First-principles data

the aqueous equilibrium [TeOF(OH)4]⁻ + HF ⇌ [TeOF2(OH)3]⁻ + H2O; ωB97M-V/C-PCM//B3LYP-D4 with no outer waters (remark: not checked against measurements, and ωB97M-V/SMD's mean absolute error on binding constants is 8.1 log units); base-10 logarithm of the equilibrium constant at 25 °C: 5.1
clean Si(111)-2×2 with adatoms, reaction NH3(g) → NH2* + H* (dissociative adsorption; NH2 goes to the Si adatom and H to the Si rest atom) at an adatom and the nearest rest atom (bare Si and bare Si), cell area 1.54 nm²; transition-state theory on r2SCAN+rVV10 (remark: this method missed its lab check on barriers; a spin crossing wasn't calculated; the surface has already gained unpaired spins); log_10 k(400 °C) for barrier crossing by the adsorbed reactant (k in s⁻¹): 8.5; log_10 k(600 °C) for barrier crossing by the adsorbed reactant (k in s⁻¹): 9.4; log_10 k(800 °C) for barrier crossing by the adsorbed reactant (k in s⁻¹): 10.0; log_10 k(1000 °C) for barrier crossing by the adsorbed reactant (k in s⁻¹): 10.4
SiF/Rh(111), supercell area of 1.01 nm²; rev-vdW-DF2; work function Φ at 7.9 nm⁻²: 5.98 eV; q$_{Bader}$ per adsorbate (average, 7.9 nm⁻²): 0.86 e; work function Φ at 9.9 nm⁻²: 5.98 eV; q$_{Bader}$ per adsorbate (average, 9.9 nm⁻²): 0.86 e; work function Φ at 12.9 nm⁻²: 6.33 eV; q$_{Bader}$ per adsorbate (average, 12.9 nm⁻²): 0.67 e
complex of an O vacancy with extra H and F near the SiO$_{2}$/InGaZnO$_{4}$ interface (both amorphous, model 2), 5.7 angstroms inside the SiO$_{2}$ (amorphous) from interface 1; HISS (remark: one site in one model; shallow levels aren't counted); thermodynamically stable charge state for all Fermi levels in the gap of amorphous InGaZnO$_{4}$: 0.00 e
individual S atom on a suspended, defect-free hexagonal bilayer SiO$_{2}$ membrane; r2SCAN+rVV10 (remark: barely checked against measurements); binding energy at the most stable site (relative to the free atom, positive if bound): 0.32 eV
second intermediate in the aqueous cleavage of the B-N bond of B(NH2)(OH)-NHB(NH2)2 (a cluster model of boron nitride) by HF2⁻, 3 further explicit waters, etchant at 1 mol/L, associative path; at this point: adduct; B3LYP-D4/C-PCM; d(B–N) for the bond to the leaving group: 1.595 Å; internuclear separation R(B–F) of the new bond: 1.438 Å; angle subtended at the central atom by the added group and the leaving group: 105 degrees
Ir (space group Fm$\bar{3}$m), suspended (111)-oriented film, 1.11 nm in thickness,, 5-layer slab; RPBE on rescaled r2SCAN geometries (remark: not checked against measurements); per-atom excess energy E$_{exc}$ vs. bulk (0 K): 0.340 eV atom⁻¹; excess energy per unit nominal surface area at 0 K: 2.08 J m-2
a-Si$_{3}$N$_{4}$ with 4.3 NH$_{2}$/nm² and 4.3 NH/nm², inhibitor layer of trimethoxy(phenyl)silane (bound by SiPh(OMe)3 + H* → SiC8H11O2* + CH4O), surface cell area 1.16 nm²; r2SCAN+rVV10 (remark: this method missed its lab check on layers' densities and losses; one patch of a glass that a learned potential made; the slab has a lower form; this layer may not form); reaction energy per added molecule from 0 to 0.9 per nm²: -0.44 eV; reaction energy per added molecule from 0.9 to 1.7 per nm²: -0.34 eV; reaction energy per added molecule from 1.7 to 2.6 per nm²: 0.46 eV
molybdenum–tellurium neutral-atom pair in isolation, lowest-energy spin-unrestricted solution found; scalar-relativistic MP2 (remark: unlike r2SCAN's); net unpaired electron count at an internuclear distance of 1 Å: 0.00; net unpaired electron count at an internuclear distance of 1.1 Å: 0.00; net unpaired electron count at an internuclear distance of 1.5 Å: 2; net unpaired electron count at an internuclear distance of 1.6 Å: 2; net unpaired electron count at an internuclear distance of 1.8 Å: 2; net unpaired electron count at an internuclear distance of 2 Å: 2
the aqueous conversion of [CaF(H2O)7]⁺ (dodecahedral, singlet) to [CaF(H2O)6]⁺ (pentagonal bipyramidal, singlet), balanced by liquid water; ωB97M-V/SMD//B3LYP-D4 with no outer waters (remark: not checked against measurements); Gibbs energy change under standard-state conditions at 25 °C: -2.3 kJ/mol
c-BN, boron-site tantalum, in the q = +2 charge state; HSE06 hybrid DFT (remark: from a small supercell, whose images affect the defect strongly); Ta–N distance to the 4 nearest N neighbors: 1.84 Å; spring constant along the Ta–N axis for each of the 4 nearest N atoms: 36.3 eV/Å²
Cu(hfac)2 adsorbed on Al-terminated θ-CuAl2(001) precovered with 1.1 hfac per nm², 1.83 nm² cell, hfac: hexafluoroacetylacetonate; rev-vdW-DF2 (remark: the surface itself rearranges; the layer rearranges into a higher form than its reference, and a lower one may exist); d$_{min}$(Cu_ads-Cu_surf): 2.42 Å; minimum adsorbate–surface Cu–Al distance: 2.51 Å; minimum adsorbate–surface O–Al distance: 1.77 Å; minimum adsorbate–surface C–Al distance: 2.09 Å; minimum adsorbate–surface F–Al distance: 2.14 Å; length of the Cu–O bond in the adsorbed state: 2.10 Å
bare ($\bar{1}$11) surface of monoclinic HfO$_{2}$, reaction Hf* + 2 B(CH3)3(g) → [2 B in Hf's place, with 2 CH3 adsorbed]* + Hf(CH3)4(g) at a top Hf atom (originally bonded to 6 O), 1.31 nm² supercell; rev-vdW-DF2//r2SCAN+rVV10 (remark: not checked against measurements); energy of reaction for the conversion: 3.48 eV
aqueous equilibrium [Ag(NH2OH)(H2O)2]⁺ + NH2OH ⇌ [Ag(NH2OH)2(H2O)2]⁺, ligand, in any protonation state: hydroxylamine; r2SCAN-D4/SMD//B3LYP-D4 with 12 explicit outer waters (remark: the same calculation in ωB97M-V/SMD missed its lab check; the method's mean absolute error on like measurements is 1.9 log units); log K for binding at 25 °C: 2.4
CSi (space group P6$_{3}$mc), Si knock-on, single 24.8 eV recoil event, 4H structure, one of the nonequivalent lattice sites, 4-fold coordinated by C, 192-atom simulation cell, T = 0 K, initial velocity along [0 1 -1 0.21] at 68° to a nearest-neighbor direction, aimed 1.7 Å wide of the Si atom 2.6 Å ahead; PBEsol on r2SCAN geometries (remark: not checked against measurements); maximum potential energy along the trajectory relative to the perfect crystal: 20.30 eV
non-crystalline InGaZnO$_{4}$ formed by cooling at 3 kelvin per picosecond, O atom (of those within 4 Å) whose 1s level changes most at interstitial H (charge -1); LAK ΔSCF on r2SCAN geometries (remark: not checked against measurements; a learned potential made the glass; most sites include a lasting rearrangement of the glass; most sites probably have a lower form); 1-standard-deviation spread of the O 1s XPS chemical shift over 28 sites: 0.42 eV
methylated amorphous SiO2 (a model of SiOCH), with 2.8 Si-CH3 and 1.4 OH per nm², reaction O-H* + AlH3(NMe3) → O-AlH2(NMe3)* + H2 (AlH3(NMe3) = trihydrido(trimethylamine)aluminium), 1.45 nm² cell; optB88-vdW//r2SCAN+rVV10 (remark: not checked against measurements; one patch of a glass that a learned potential made; the slab may have a lower form); energy of the adsorbed products relative to the separated reactants: -2.18 eV; reaction energy from the separated reactants to the separated products: -2.11 eV; desorption energy E$_{des}$ of the gas-phase product: 0.07 eV
a proton bound to O at the 180° domain wall on (11-20) in R3c LiNbO3, the Y wall, charge +1, defect at (0.25, 0.625, 0.875) of the non-polar parent's rhombohedral cell, one defect per 82 Å² of wall; PBEsol on r2SCAN+rVV10 geometries (remark: not checked against measurements; the defect changes its form as the wall passes; uncorrected for its images' field, which can attract the wall); E$_{b}$ (wall step through the defect, easier direction): 0.075 eV; activation energy for the domain wall to step through the defect (harder direction): 0.118 eV; overall DW propagation barrier across the defect site (easier direction): 0.637 eV; overall migration barrier of the domain wall past the defect in the harder direction: 0.664 eV
non-crystalline In-Zn oxide of metal composition In:Zn = 1:3, O atom (bonded to 4 Zn; 3.46 Å from the defect) at interstitial H (charge -1; as H on metal; nearest metals Zn at 1.6 Å, Zn at 1.9 Å, In at 2.7 Å, Zn at 2.9 Å and Zn at 2.9 Å); r2SCAN meta-GGA (remark: not checked against measurements; a learned potential made the glass; usually not the lowest form at this charge; includes a lasting rearrangement of the glass; without the cell's charged background, about 0.2 eV higher per unit of positive charge; with the core hole its sign may differ); O 1s binding energy shift without final-state effects, relative to the O average in the defect-free film: -0.42 eV; O 1s binding energy shift without final-state effects, relative to the same atom in the absence of the defect: 0.12 eV
gas-phase dissociative electron attachment e⁻ + InCpMe2 → InMe2⁻ + Cp; ωB97M-V//ωB97X-D3(BJ) (remark: not checked against measurements); minimum energy thermochemically required for the reaction at 0 K: 1.35 eV
amorphous Al$_{2}$O$_{3}$ with 7.2×10¹⁴ OH/cm², reaction O-H* + Hf(NMe2)4 → O-Hf(NMe2)3* + HNMe2 (Hf(NMe2)4 = tetrakis(dimethylamido)hafnium) at a full inhibitor layer of acetylacetone (enol) (bound by Hacac + OH* → C5H7O2* + H2O; 3.6 per nm²), surface cell area 1.11 nm²; ωB97M-V//r2SCAN+rVV10 (remark: not checked against measurements; one patch of a glass that a learned potential made; the slab has a lower form); reaction energy from the separated reactants to the separated products: -0.12 eV
TiN(111), with a full layer of O in the places of the next N, band of the symmetric Ti-O stretch of O bonded to three Ti (the highest in wavenumber of 3 such; one mode per cell), 0.9 nm² cell; DFT (PBEsol) (remark: not checked against measurements; an idealized termination); surface-normal component of the infrared intensity per cell: 120 km/mol
aqueous cleavage of the Si-Si bond of Si(OSiH3)2(SiH3)-SiH3 (a cluster model of silicon under its native oxide) by F⁻, 3 added explicit waters, c(etchant) = 1 mol/L, along the associative path; PBE0-D3(BJ)/SMD//B3LYP-D4 (remark: this method missed its lab check; the change with temperature is unreliable; rough, as its top isn't a saddle); log10 of the reaction rate per bond in 1/s from the Eyring equation at 80 °C with 1 M etchant: 0.5
AlCl₃ on non-hydrogen-terminated diamond(100)(2×1) with symmetric dimer rows, molecular adsorbate, areal density 0.99 nm⁻²; r2SCAN+rVV10 (remark: this method missed its lab check; a lower magnetic state wasn't used; partly dissociated, with a bond stretched by over 18%; counts from the monomer, though the vapour can be largely dimers); energy of adsorption, negative when adsorption is favorable: -2.29 eV